Simulation summary

r2SCAN+D3(BJ) run on Al2SeS [P-6m2], substitutional P on the S site, 1-in-8 replacement finished: max. atomic spin moment ms = 0.193 μ_B
r²SCAN run on PaBr4 [I41/amd] finished: max. atomic spin moment ms = 0.957 μ_B